LaAgPb (space group P6$_{3}$mc) / r²SCAN / magnetic moment per atom: 0.00 μ_B/atom